{"compound": "PtSn2/6H-SiC(000-1)", "method": "DFT-r2SCAN", "interface energy [J/m²]": 1.48}
{"compound": "F-43m CdTe(110) on I-42m Cu2HgGeS4(110)", "method": "r2SCAN+rVV10", "work of separation [J/m²]": 0.39, "shortest distance across [Å]": 2.49, "interface dipole [eV]": -0.51}